Relaxed structures from a DFT study of V at the coincidence interface of Cu(111) with Ru(0001)

They can include metastable forms and reference structures, such as a clean host or a free molecule. Learned potentials proposed many of the starting structures, and made any amorphous part.

A periodic cell (Cu90Ru48V), relaxed in r2SCAN with the first 25 atoms held:
139
Lattice="8.8487 2.1895 0 -6.3205 6.5684 0 0 0 23.3596" pbc="T T T"
Ru 1.865 1.82 19.224
Ru -0.64 2.51 19.224
Ru 6.286 2.876 19.211
Ru 3.736 3.631 19.201
Ru 1.248 4.398 19.211
Ru -1.245 5.075 19.206
Ru 5.706 5.415 19.201
Ru -3.764 5.81 19.211
Ru 3.176 6.228 19.201
Ru -6.305 6.564 19.224
Ru 0.625 6.946 19.206
Ru -1.931 7.631 19.206
Cu 0.414 1.442 21.442
Cu 3.009 1.428 21.478
Cu 5.542 1.465 21.459
Cu 1.751 3.516 21.503
Cu -0.872 3.696 21.478
Cu 6.797 3.752 21.503
Cu 0.398 5.747 21.459
Cu -4.779 5.815 21.503
Cu -2.171 5.871 21.459
Cu 1.633 7.959 21.478
Cu 4.341 3.645 21.597
Cu -3.459 3.742 21.597
Cu 2.886 5.696 21.597
Cu 1.692 0.718 0.177
Cu -2.111 2.906 0.224
Cu 0.403 2.879 0.177
Cu 2.973 2.883 0.222
Cu 5.532 2.877 0.231
Cu 8.027 2.872 0.177
Cu 1.654 5.035 0.235
Cu -3.385 5.125 0.238
Cu -0.868 5.084 0.191
Cu 0.431 7.237 0.192
Cu 2.942 7.249 0.222
Cu -2.083 7.285 0.193
Cu 4.217 5.076 0.282
Cu -0.831 2.129 2.261
Cu 1.693 2.148 2.261
Cu 4.238 2.148 2.275
Cu 6.775 2.127 2.265
Cu -2.101 4.335 2.278
Cu 0.413 4.319 2.269
Cu 2.956 4.326 2.297
Cu 5.499 4.324 2.297
Cu -5.871 6.521 2.261
Cu -3.352 6.545 2.273
Cu -0.827 6.518 2.259
Cu 1.704 6.509 2.273
Cu 4.231 6.529 2.3
Cu 0.453 1.393 4.333
Cu 2.975 1.411 4.335
Cu 5.509 1.394 4.32
Cu -0.823 3.572 4.335
Cu 1.7 3.585 4.34
Cu 4.239 3.589 4.35
Cu 6.775 3.575 4.34
Cu -4.596 5.784 4.343
Cu -2.079 5.777 4.329
Cu 0.448 5.771 4.32
Cu 2.981 5.776 4.35
Cu 1.726 7.962 4.324
Cu -3.341 3.582 4.353
Cu 1.737 0.661 6.413
Cu -2.072 2.819 6.416
Cu 0.452 2.83 6.409
Cu 5.509 2.838 6.391
Cu 8.056 2.833 6.402
Cu 2.972 2.858 6.407
Cu -3.319 5.023 6.409
Cu -0.802 5.015 6.373
Cu 1.725 5.038 6.395
Cu 4.255 5.033 6.423
Cu -2.069 7.223 6.377
Cu 0.471 7.221 6.364
Cu 3.013 7.231 6.396
Cu 4.218 2.098 8.431
Cu 6.772 2.093 8.425
Cu 0.488 4.287 8.443
Cu -0.782 6.461 8.382
Cu 1.772 6.515 8.422
Cu -0.801 2.069 8.496
Cu 1.725 2.105 8.503
Cu -2.045 4.235 8.471
Cu 2.996 4.319 8.487
Cu 5.507 4.277 8.504
Cu -5.824 6.488 8.48
Cu -3.3 6.452 8.462
Cu 4.301 6.468 8.502
Cu 0.556 5.828 10.422
Cu -0.893 7.88 10.417
Cu 2.958 1.238 10.542
Cu -0.642 3.544 10.52
Cu 4.198 3.486 10.546
Cu 6.718 3.49 10.535
Cu -1.937 5.642 10.456
Cu -4.572 5.717 10.542
Cu 1.685 8.021 10.501
Cu 0.469 1.37 10.591
Cu 1.803 3.582 10.56
Cu 3.01 5.83 10.569
V -3.256 3.478 10.884
Ru 1.465 0.374 12.816
Ru 3.38 2.196 12.824
Ru 0.807 2.893 12.814
Ru 7.824 3.248 12.815
Ru -1.687 3.664 12.789
Ru 5.283 3.978 12.786
Ru 2.723 4.69 12.828
Ru 0.186 5.433 12.841
Ru -2.355 6.228 12.826
Ru 4.573 6.582 12.762
Ru 2.101 7.252 12.844
Ru -0.394 8.019 12.839
Ru 1.889 1.812 14.944
Ru 6.319 2.909 14.944
Ru 3.789 3.645 14.949
Ru 1.253 4.358 14.937
Ru -1.289 5.094 14.928
Ru 5.675 5.453 14.949
Ru 0.628 6.913 14.922
Ru -1.902 7.659 14.921
Ru 2.528 8.734 14.948
Ru -0.647 2.534 14.953
Ru -3.799 5.819 14.955
Ru 3.157 6.176 14.971
Ru 3.362 2.171 17.094
Ru 0.833 2.907 17.096
Ru 7.785 3.261 17.109
Ru -1.69 3.63 17.1
Ru 5.256 3.987 17.118
Ru 2.728 4.731 17.126
Ru 0.199 5.462 17.075
Ru -2.315 6.187 17.089
Ru 4.638 6.55 17.114
Ru -4.847 6.917 17.101
Ru 2.097 7.283 17.101
Ru -0.432 8.003 17.075

A periodic cell (Cu90Ru48V), relaxed in r2SCAN with the first 25 atoms held:
139
Lattice="8.8487 2.1895 0 -6.3205 6.5684 0 0 0 23.3596" pbc="T T T"
Ru 1.865 1.82 19.224
Ru -0.64 2.51 19.224
Ru 6.286 2.876 19.211
Ru 3.736 3.631 19.201
Ru 1.248 4.398 19.211
Ru -1.245 5.075 19.206
Ru 5.706 5.415 19.201
Ru -3.764 5.81 19.211
Ru 3.176 6.228 19.201
Ru -6.305 6.564 19.224
Ru 0.625 6.946 19.206
Ru -1.931 7.631 19.206
Cu 0.414 1.442 21.442
Cu 3.009 1.428 21.478
Cu 5.542 1.465 21.459
Cu 1.751 3.516 21.503
Cu -0.872 3.696 21.478
Cu 6.797 3.752 21.503
Cu 0.398 5.747 21.459
Cu -4.779 5.815 21.503
Cu -2.171 5.871 21.459
Cu 1.633 7.959 21.478
Cu 4.341 3.645 21.597
Cu -3.459 3.742 21.597
Cu 2.886 5.696 21.597
Cu 1.696 0.739 0.177
Cu -2.106 2.925 0.223
Cu 0.407 2.898 0.178
Cu 2.976 2.903 0.224
Cu 5.537 2.897 0.234
Cu 8.032 2.892 0.176
Cu -3.381 5.145 0.235
Cu -0.864 5.104 0.192
Cu 1.658 5.056 0.236
Cu -2.079 7.304 0.19
Cu 0.434 7.256 0.192
Cu 2.944 7.268 0.224
Cu 4.22 5.096 0.279
Cu -0.822 2.166 2.262
Cu 1.7 2.186 2.263
Cu 4.245 2.183 2.273
Cu 6.786 2.164 2.265
Cu -2.093 4.372 2.276
Cu 0.422 4.358 2.269
Cu 2.964 4.365 2.297
Cu 5.506 4.364 2.293
Cu 1.709 6.546 2.277
Cu -5.864 6.56 2.262
Cu -3.344 6.582 2.269
Cu -0.821 6.557 2.26
Cu 4.238 6.565 2.298
Cu 5.525 1.45 4.32
Cu 0.464 1.451 4.337
Cu 2.986 1.462 4.333
Cu -0.81 3.629 4.332
Cu 1.711 3.644 4.34
Cu 4.251 3.64 4.342
Cu 6.786 3.629 4.334
Cu -4.586 5.84 4.341
Cu -2.069 5.831 4.327
Cu 0.457 5.826 4.326
Cu 1.741 8.018 4.33
Cu -3.33 3.638 4.351
Cu 2.99 5.833 4.35
Cu 1.749 0.731 6.415
Cu -2.054 2.89 6.404
Cu 0.466 2.911 6.412
Cu 2.987 2.927 6.397
Cu 5.527 2.907 6.388
Cu 8.073 2.91 6.403
Cu -3.309 5.098 6.407
Cu -0.791 5.091 6.378
Cu 1.736 5.112 6.401
Cu 4.266 5.101 6.41
Cu -2.051 7.295 6.37
Cu 0.494 7.297 6.371
Cu 3.031 7.303 6.408
Cu 4.238 2.192 8.42
Cu 6.802 2.193 8.434
Cu -2.022 4.331 8.445
Cu -0.752 6.565 8.383
Cu 1.8 6.604 8.442
Cu -0.78 2.17 8.497
Cu 1.737 2.199 8.484
Cu 0.499 4.389 8.463
Cu 3.007 4.396 8.476
Cu 5.523 4.351 8.469
Cu -3.287 6.543 8.468
Cu -5.794 6.571 8.508
Cu 4.312 6.561 8.504
Cu 5.442 1.456 10.413
Cu -1.905 5.762 10.428
Cu 2.978 1.384 10.501
Cu 6.739 3.636 10.549
Cu 0.582 5.955 10.453
Cu 1.699 8.129 10.515
Cu 0.469 1.477 10.576
Cu -3.213 3.57 10.555
Cu 4.209 3.622 10.556
Cu -0.647 3.667 10.55
Cu 1.788 3.672 10.562
Cu 3.041 5.873 10.569
V -4.49 5.768 10.802
Ru 1.445 0.385 12.726
Ru 3.393 2.203 12.833
Ru 0.816 2.889 12.82
Ru 7.808 3.248 12.822
Ru -1.711 3.62 12.834
Ru 5.29 4.004 12.83
Ru 2.727 4.678 12.836
Ru 0.17 5.416 12.835
Ru -2.341 6.211 12.82
Ru 4.599 6.522 12.755
Ru 2.107 7.233 12.822
Ru -0.385 7.994 12.836
Ru -0.638 2.527 14.945
Ru 6.317 2.897 14.932
Ru 1.257 4.356 14.939
Ru -1.288 5.085 14.918
Ru -3.805 5.812 14.937
Ru 0.628 6.904 14.926
Ru -1.909 7.646 14.91
Ru 2.532 8.724 14.944
Ru 1.894 1.811 14.966
Ru 3.792 3.638 14.961
Ru 5.678 5.445 14.984
Ru 3.163 6.181 14.96
Ru 3.366 2.165 17.107
Ru 0.833 2.904 17.099
Ru 7.786 3.257 17.102
Ru -1.686 3.628 17.105
Ru 5.257 3.981 17.115
Ru 2.727 4.731 17.116
Ru 0.198 5.459 17.07
Ru -2.316 6.186 17.083
Ru 4.639 6.55 17.118
Ru -4.845 6.913 17.098
Ru 2.1 7.28 17.11
Ru -0.431 8 17.07

A periodic cell (Cu90Ru48V), relaxed in r2SCAN with the first 25 atoms held:
139
Lattice="8.8487 2.1895 0 -6.3205 6.5684 0 0 0 23.3596" pbc="T T T"
Ru 1.865 1.82 19.224
Ru -0.64 2.51 19.224
Ru 6.286 2.876 19.211
Ru 3.736 3.631 19.201
Ru 1.248 4.398 19.211
Ru -1.245 5.075 19.206
Ru 5.706 5.415 19.201
Ru -3.764 5.81 19.211
Ru 3.176 6.228 19.201
Ru -6.305 6.564 19.224
Ru 0.625 6.946 19.206
Ru -1.931 7.631 19.206
Cu 0.414 1.442 21.442
Cu 3.009 1.428 21.478
Cu 5.542 1.465 21.459
Cu 1.751 3.516 21.503
Cu -0.872 3.696 21.478
Cu 6.797 3.752 21.503
Cu 0.398 5.747 21.459
Cu -4.779 5.815 21.503
Cu -2.171 5.871 21.459
Cu 1.633 7.959 21.478
Cu 4.341 3.645 21.597
Cu -3.459 3.742 21.597
Cu 2.886 5.696 21.597
Cu 1.708 0.745 0.175
Cu -2.093 2.933 0.221
Cu 0.42 2.906 0.18
Cu 2.988 2.912 0.224
Cu 5.551 2.906 0.23
Cu 8.044 2.9 0.177
Cu -0.851 5.112 0.192
Cu 1.669 5.065 0.238
Cu -3.368 5.152 0.233
Cu -2.067 7.313 0.191
Cu 0.447 7.265 0.193
Cu 2.957 7.276 0.224
Cu 4.234 5.103 0.281
Cu -0.8 2.183 2.263
Cu 1.724 2.2 2.262
Cu 4.271 2.2 2.271
Cu 6.808 2.18 2.266
Cu -2.069 4.387 2.274
Cu 0.445 4.374 2.275
Cu 2.986 4.382 2.296
Cu 5.532 4.377 2.294
Cu -5.841 6.576 2.261
Cu -3.321 6.595 2.269
Cu -0.796 6.572 2.261
Cu 1.732 6.563 2.279
Cu 4.262 6.581 2.296
Cu 0.497 1.474 4.337
Cu 3.024 1.485 4.328
Cu 5.558 1.472 4.322
Cu -3.296 3.658 4.346
Cu -0.777 3.654 4.337
Cu 1.747 3.664 4.339
Cu 4.283 3.666 4.342
Cu 6.823 3.652 4.34
Cu -4.554 5.861 4.34
Cu -2.035 5.852 4.326
Cu 0.492 5.85 4.331
Cu 1.773 8.043 4.331
Cu 3.024 5.857 4.352
Cu 1.799 0.762 6.401
Cu -2.01 2.921 6.407
Cu 0.514 2.942 6.411
Cu 5.574 2.939 6.387
Cu 8.122 2.939 6.414
Cu 3.034 2.956 6.396
Cu -3.264 5.122 6.396
Cu -0.745 5.122 6.385
Cu 1.78 5.141 6.401
Cu 4.308 5.131 6.412
Cu -2.002 7.323 6.372
Cu 0.537 7.33 6.378
Cu 3.067 7.334 6.41
Cu 4.296 2.228 8.417
Cu -3.214 6.573 8.433
Cu -0.692 6.601 8.397
Cu -0.716 2.207 8.497
Cu 1.802 2.232 8.48
Cu 6.871 2.234 8.455
Cu -1.969 4.366 8.454
Cu 0.551 4.42 8.465
Cu 3.051 4.432 8.478
Cu 5.569 4.399 8.469
Cu -5.737 6.609 8.511
Cu 1.847 6.648 8.464
Cu 4.356 6.591 8.479
Cu 5.526 1.508 10.403
Cu -1.835 5.803 10.449
Cu 3.049 1.371 10.497
Cu 4.251 3.637 10.549
Cu 6.768 3.762 10.523
Cu -4.42 5.825 10.54
Cu 0.647 5.962 10.462
Cu 0.571 1.537 10.579
Cu -3.197 3.683 10.575
Cu -0.602 3.698 10.561
Cu 1.847 3.706 10.565
Cu 3.133 5.915 10.578
V 1.806 8.214 10.745
Ru 2.084 7.194 12.708
Ru 3.381 2.182 12.831
Ru 0.821 2.895 12.822
Ru 7.792 3.246 12.754
Ru -1.72 3.609 12.829
Ru 5.285 4 12.831
Ru 2.731 4.68 12.839
Ru 0.157 5.392 12.834
Ru -2.37 6.206 12.831
Ru 4.607 6.545 12.838
Ru -4.86 6.923 12.804
Ru -0.405 7.989 12.839
Ru 1.881 1.801 14.932
Ru 6.321 2.888 14.925
Ru 3.783 3.632 14.95
Ru 1.257 4.359 14.947
Ru -1.287 5.082 14.922
Ru -3.818 5.811 14.935
Ru 0.628 6.903 14.94
Ru -1.91 7.642 14.923
Ru 2.518 8.726 14.941
Ru -0.646 2.53 14.962
Ru 5.673 5.445 14.957
Ru 3.156 6.172 14.994
Ru 3.36 2.166 17.091
Ru 0.833 2.901 17.101
Ru 7.783 3.256 17.1
Ru -1.692 3.626 17.095
Ru 5.255 3.982 17.115
Ru 2.725 4.726 17.119
Ru 0.195 5.456 17.083
Ru -2.321 6.183 17.073
Ru 4.638 6.548 17.125
Ru -4.848 6.912 17.107
Ru 2.096 7.281 17.097
Ru -0.434 8.001 17.087

A periodic cell (Cu90Ru48V), relaxed in r2SCAN with the first 25 atoms held:
139
Lattice="8.8487 2.1895 0 -6.3205 6.5684 0 0 0 23.3596" pbc="T T T"
Ru 1.865 1.82 19.224
Ru -0.64 2.51 19.224
Ru 6.286 2.876 19.211
Ru 3.736 3.631 19.201
Ru 1.248 4.398 19.211
Ru -1.245 5.075 19.206
Ru 5.706 5.415 19.201
Ru -3.764 5.81 19.211
Ru 3.176 6.228 19.201
Ru -6.305 6.564 19.224
Ru 0.625 6.946 19.206
Ru -1.931 7.631 19.206
Cu 0.414 1.442 21.442
Cu 3.009 1.428 21.478
Cu 5.542 1.465 21.459
Cu 1.751 3.516 21.503
Cu -0.872 3.696 21.478
Cu 6.797 3.752 21.503
Cu 0.398 5.747 21.459
Cu -4.779 5.815 21.503
Cu -2.171 5.871 21.459
Cu 1.633 7.959 21.478
Cu 4.341 3.645 21.597
Cu -3.459 3.742 21.597
Cu 2.886 5.696 21.597
Cu 1.683 0.738 0.178
Cu -2.12 2.924 0.222
Cu 0.394 2.897 0.178
Cu 2.963 2.902 0.222
Cu 5.523 2.895 0.234
Cu 8.017 2.89 0.178
Cu -3.394 5.144 0.233
Cu -0.877 5.102 0.19
Cu 1.644 5.055 0.234
Cu -2.093 7.304 0.191
Cu 0.422 7.256 0.191
Cu 2.93 7.269 0.222
Cu 4.208 5.094 0.281
Cu -0.849 2.165 2.263
Cu 1.673 2.185 2.263
Cu 4.218 2.182 2.275
Cu 6.757 2.162 2.269
Cu -2.119 4.37 2.276
Cu 0.395 4.357 2.27
Cu 2.936 4.362 2.294
Cu 5.482 4.36 2.294
Cu 1.683 6.547 2.275
Cu -5.891 6.559 2.263
Cu -3.371 6.58 2.269
Cu -0.846 6.555 2.256
Cu 4.211 6.566 2.294
Cu 0.422 1.45 4.338
Cu 5.482 1.446 4.322
Cu 2.945 1.461 4.333
Cu -3.37 3.636 4.342
Cu -0.849 3.627 4.335
Cu 1.673 3.64 4.341
Cu 4.212 3.64 4.342
Cu 6.748 3.626 4.341
Cu -4.626 5.839 4.34
Cu -2.106 5.831 4.323
Cu 0.419 5.827 4.323
Cu 2.952 5.83 4.342
Cu 1.7 8.017 4.333
Cu 1.69 0.733 6.416
Cu -2.106 2.889 6.4
Cu 0.417 2.905 6.417
Cu 2.937 2.924 6.399
Cu 5.474 2.905 6.391
Cu 8.022 2.907 6.417
Cu -3.357 5.094 6.392
Cu -0.84 5.091 6.376
Cu 1.689 5.11 6.393
Cu 4.218 5.1 6.405
Cu -2.108 7.295 6.374
Cu 0.436 7.294 6.375
Cu 2.975 7.298 6.4
Cu 4.176 2.191 8.434
Cu 6.731 2.192 8.44
Cu -2.084 4.33 8.439
Cu 0.445 4.387 8.443
Cu -3.36 6.539 8.439
Cu -0.833 6.563 8.394
Cu 1.724 6.595 8.439
Cu -0.831 2.169 8.515
Cu 1.677 2.187 8.513
Cu 2.955 4.397 8.471
Cu 5.464 4.357 8.471
Cu 4.244 6.548 8.471
Cu -5.879 6.572 8.515
Cu 5.369 1.448 10.434
Cu -2.023 5.747 10.437
Cu 0.477 5.946 10.444
Cu 2.932 1.321 10.516
Cu -0.71 3.694 10.523
Cu 1.741 3.711 10.533
Cu 6.664 3.66 10.534
Cu -4.591 5.751 10.533
Cu 1.59 8.109 10.521
Cu -3.306 3.594 10.571
Cu 4.144 3.623 10.571
Cu 2.977 5.905 10.574
V 0.425 1.453 10.814
Ru 3.397 2.191 12.819
Ru 0.809 2.901 12.752
Ru 7.807 3.222 12.755
Ru -1.72 3.627 12.819
Ru 5.295 3.998 12.831
Ru 2.734 4.689 12.829
Ru 0.193 5.413 12.848
Ru 4.609 6.561 12.83
Ru -4.822 6.934 12.76
Ru 2.115 7.236 12.817
Ru -0.386 8.004 12.845
Ru -2.34 6.204 12.851
Ru 1.889 1.809 14.938
Ru -0.64 2.525 14.938
Ru -1.274 5.077 14.918
Ru 0.638 6.91 14.918
Ru -1.903 7.648 14.916
Ru 2.531 8.734 14.938
Ru 6.31 2.897 14.968
Ru 3.783 3.633 14.954
Ru 1.267 4.361 14.972
Ru 5.681 5.444 14.954
Ru -3.795 5.809 14.971
Ru 3.165 6.181 14.957
Ru 3.363 2.167 17.101
Ru 0.834 2.902 17.1
Ru 7.789 3.257 17.1
Ru -1.687 3.626 17.102
Ru 5.256 3.986 17.117
Ru 2.731 4.731 17.117
Ru 0.199 5.462 17.077
Ru -2.311 6.184 17.079
Ru 4.639 6.546 17.119
Ru -4.845 6.915 17.1
Ru 2.101 7.281 17.101
Ru -0.43 7.997 17.079

A periodic cell (Cu90Ru48V), relaxed in r2SCAN with the first 25 atoms held:
139
Lattice="8.8487 2.1895 0 -6.3205 6.5684 0 0 0 23.3596" pbc="T T T"
Ru 1.865 1.82 19.224
Ru -0.64 2.51 19.224
Ru 6.286 2.876 19.211
Ru 3.736 3.631 19.201
Ru 1.248 4.398 19.211
Ru -1.245 5.075 19.206
Ru 5.706 5.415 19.201
Ru -3.764 5.81 19.211
Ru 3.176 6.228 19.201
Ru -6.305 6.564 19.224
Ru 0.625 6.946 19.206
Ru -1.931 7.631 19.206
Cu 0.414 1.442 21.442
Cu 3.009 1.428 21.478
Cu 5.542 1.465 21.459
Cu 1.751 3.516 21.503
Cu -0.872 3.696 21.478
Cu 6.797 3.752 21.503
Cu 0.398 5.747 21.459
Cu -4.779 5.815 21.503
Cu -2.171 5.871 21.459
Cu 1.633 7.959 21.478
Cu 4.341 3.645 21.597
Cu -3.459 3.742 21.597
Cu 2.886 5.696 21.597
Cu 1.669 0.761 0.176
Cu -2.134 2.947 0.222
Cu 0.381 2.921 0.179
Cu 2.949 2.927 0.223
Cu 5.51 2.919 0.239
Cu 8.004 2.915 0.181
Cu -0.892 5.127 0.192
Cu 1.63 5.081 0.235
Cu -3.41 5.167 0.232
Cu -2.107 7.328 0.194
Cu 0.407 7.28 0.195
Cu 2.915 7.292 0.224
Cu 4.194 5.118 0.28
Cu -0.878 2.214 2.264
Cu 1.648 2.229 2.262
Cu 4.192 2.228 2.277
Cu 6.731 2.208 2.276
Cu -2.147 4.416 2.277
Cu 0.368 4.403 2.27
Cu 2.911 4.409 2.295
Cu 5.455 4.407 2.299
Cu -5.918 6.604 2.264
Cu -3.399 6.623 2.269
Cu -0.873 6.602 2.264
Cu 1.655 6.591 2.28
Cu 4.184 6.609 2.296
Cu 0.38 1.518 4.332
Cu 2.907 1.524 4.332
Cu 5.442 1.513 4.333
Cu -0.891 3.7 4.337
Cu 1.635 3.708 4.337
Cu 4.172 3.705 4.347
Cu 6.707 3.695 4.343
Cu -4.666 5.902 4.341
Cu -2.147 5.896 4.331
Cu 0.379 5.892 4.333
Cu 2.912 5.896 4.349
Cu 1.66 8.082 4.337
Cu -3.409 3.703 4.35
Cu 1.637 0.82 6.401
Cu -2.159 2.982 6.408
Cu 0.36 3.004 6.404
Cu 2.883 3.008 6.395
Cu 5.424 2.988 6.401
Cu 7.965 2.994 6.408
Cu -3.409 5.184 6.407
Cu -0.894 5.187 6.396
Cu 1.639 5.197 6.399
Cu 4.168 5.182 6.412
Cu -2.161 7.376 6.388
Cu 0.384 7.378 6.388
Cu 2.923 7.384 6.407
Cu 4.099 2.293 8.431
Cu -0.908 6.682 8.439
Cu 0.376 0.11 8.484
Cu -0.902 2.28 8.488
Cu 1.593 2.316 8.473
Cu 6.682 2.291 8.456
Cu 5.409 4.442 8.48
Cu -2.147 4.455 8.473
Cu 0.377 4.515 8.455
Cu 2.888 4.496 8.477
Cu 4.187 6.645 8.474
Cu -3.432 6.652 8.464
Cu 1.669 6.702 8.454
Cu 5.283 1.659 10.442
Cu 2.766 1.503 10.496
Cu -3.363 3.682 10.545
Cu -0.758 3.79 10.516
Cu -4.72 5.848 10.521
Cu 0.406 6.119 10.47
Cu 0.352 1.55 10.582
Cu 1.642 3.831 10.559
Cu 4.066 3.751 10.575
Cu 6.667 3.798 10.562
Cu 2.908 5.982 10.579
Cu 1.557 8.24 10.551
V -2.138 5.907 10.691
Ru 3.425 2.168 12.82
Ru 0.841 2.864 12.808
Ru 7.818 3.236 12.81
Ru -1.722 3.604 12.811
Ru 5.294 3.983 12.818
Ru 2.747 4.687 12.83
Ru 0.194 5.378 12.821
Ru -2.316 6.182 12.824
Ru 4.618 6.567 12.816
Ru -4.834 6.925 12.807
Ru 2.118 7.235 12.813
Ru -0.374 7.967 12.817
Ru 1.907 1.795 14.94
Ru -0.631 2.519 14.932
Ru 6.323 2.886 14.925
Ru 3.796 3.622 14.947
Ru 1.271 4.341 14.945
Ru 5.681 5.445 14.944
Ru 0.635 6.888 14.921
Ru 2.536 8.722 14.927
Ru -1.264 5.065 14.957
Ru -3.798 5.805 14.976
Ru 3.166 6.167 14.953
Ru -1.888 7.642 14.964
Ru 3.365 2.166 17.108
Ru 0.837 2.896 17.096
Ru 7.791 3.252 17.09
Ru -1.687 3.615 17.103
Ru 5.262 3.98 17.108
Ru 2.733 4.726 17.112
Ru 0.21 5.454 17.084
Ru -2.311 6.178 17.08
Ru 4.641 6.538 17.123
Ru -4.846 6.913 17.106
Ru 2.104 7.276 17.091
Ru -0.418 7.997 17.083

A periodic cell (Cu90Ru48V, net moment 2.2 μB), relaxed in r2SCAN with the first 25 atoms held:
139
Lattice="8.8487 2.1895 0 -6.3205 6.5684 0 0 0 23.3596" pbc="T T T"
Ru 1.865 1.82 19.224
Ru -0.64 2.51 19.224
Ru 6.286 2.876 19.211
Ru 3.736 3.631 19.201
Ru 1.248 4.398 19.211
Ru -1.245 5.075 19.206
Ru 5.706 5.415 19.201
Ru -3.764 5.81 19.211
Ru 3.176 6.228 19.201
Ru -6.305 6.564 19.224
Ru 0.625 6.946 19.206
Ru -1.931 7.631 19.206
Cu 0.414 1.442 21.442
Cu 3.009 1.428 21.478
Cu 5.542 1.465 21.459
Cu 1.751 3.516 21.503
Cu -0.872 3.696 21.478
Cu 6.797 3.752 21.503
Cu 0.398 5.747 21.459
Cu -4.779 5.815 21.503
Cu -2.171 5.871 21.459
Cu 1.633 7.959 21.478
Cu 4.341 3.645 21.597
Cu -3.459 3.742 21.597
Cu 2.886 5.696 21.597
Cu 1.682 0.738 0.174
Cu -2.122 2.924 0.222
Cu 0.392 2.897 0.175
Cu 2.962 2.9 0.218
Cu 5.524 2.896 0.23
Cu 8.016 2.891 0.175
Cu -3.396 5.144 0.232
Cu -0.879 5.103 0.189
Cu 1.642 5.055 0.233
Cu -2.093 7.303 0.191
Cu 0.42 7.255 0.19
Cu 2.929 7.267 0.22
Cu 4.205 5.096 0.276
Cu -0.853 2.167 2.258
Cu 1.672 2.184 2.256
Cu 4.221 2.184 2.266
Cu 6.756 2.162 2.264
Cu -2.122 4.371 2.274
Cu 0.392 4.357 2.268
Cu 2.934 4.357 2.287
Cu 5.474 4.363 2.288
Cu 1.68 6.544 2.271
Cu -5.893 6.559 2.255
Cu -3.372 6.579 2.264
Cu -0.848 6.555 2.258
Cu 4.21 6.564 2.291
Cu 0.418 1.449 4.325
Cu 5.482 1.448 4.321
Cu 2.95 1.464 4.314
Cu -3.376 3.637 4.345
Cu -0.856 3.628 4.334
Cu 1.667 3.637 4.336
Cu 4.207 3.638 4.342
Cu 6.736 3.632 4.324
Cu -4.63 5.837 4.329
Cu -2.111 5.831 4.325
Cu 0.416 5.824 4.325
Cu 2.947 5.819 4.33
Cu 1.695 8.014 4.321
Cu 1.701 0.736 6.386
Cu -2.117 2.894 6.4
Cu 0.408 2.899 6.41
Cu 2.933 2.923 6.394
Cu 5.468 2.907 6.391
Cu 8.002 2.912 6.387
Cu -3.371 5.099 6.397
Cu -0.846 5.091 6.377
Cu 1.678 5.098 6.39
Cu 4.21 5.094 6.406
Cu -2.104 7.297 6.37
Cu 0.437 7.297 6.376
Cu 2.967 7.281 6.379
Cu 4.155 2.197 8.434
Cu -2.094 4.335 8.439
Cu -3.333 6.554 8.445
Cu -0.831 6.561 8.394
Cu 1.709 6.563 8.435
Cu -0.869 2.179 8.497
Cu 1.669 2.225 8.491
Cu 6.701 2.174 8.454
Cu 5.459 4.342 8.479
Cu 0.422 4.38 8.452
Cu 2.947 4.403 8.48
Cu 4.261 6.534 8.482
V -5.879 6.557 8.506
Cu 5.316 1.447 10.446
Cu -2.022 5.728 10.438
Cu 0.468 5.962 10.445
Cu 2.859 1.34 10.521
Cu -0.709 3.658 10.537
Cu 0.406 1.462 10.613
Cu -3.309 3.59 10.578
Cu 4.134 3.629 10.571
Cu 1.723 3.705 10.562
Cu 6.675 3.66 10.558
Cu -4.581 5.758 10.581
Cu 2.958 5.922 10.574
Cu 1.577 8.136 10.566
Ru 1.472 0.367 12.817
Ru 3.4 2.189 12.822
Ru 0.825 2.883 12.822
Ru 7.819 3.245 12.819
Ru -1.718 3.629 12.828
Ru 5.293 4 12.827
Ru 2.741 4.692 12.826
Ru 0.189 5.406 12.837
Ru -2.341 6.215 12.838
Ru 4.611 6.553 12.839
Ru 2.117 7.238 12.835
Ru -0.373 8 12.836
Ru 1.897 1.809 14.939
Ru -0.639 2.53 14.941
Ru 6.317 2.897 14.938
Ru 1.265 4.354 14.942
Ru -1.276 5.084 14.921
Ru -3.798 5.815 14.94
Ru 0.636 6.904 14.921
Ru -1.896 7.649 14.921
Ru 2.529 8.73 14.944
Ru 3.791 3.633 14.961
Ru 5.677 5.448 14.958
Ru 3.164 6.174 14.968
Ru 3.365 2.166 17.1
Ru 0.836 2.903 17.098
Ru 7.788 3.258 17.098
Ru -1.687 3.627 17.099
Ru 5.259 3.984 17.118
Ru 2.728 4.73 17.117
Ru 0.2 5.458 17.076
Ru -2.314 6.185 17.079
Ru 4.641 6.549 17.118
Ru -4.843 6.914 17.1
Ru 2.101 7.28 17.1
Ru -0.428 8 17.078
